{"formula": "CdAsO₂Cl", "sg": "P2₁/m", "case": "in the CdSbO₂Cl lattice", "xc": "OFR2", "calculated band-gap energy [eV]": 2.5}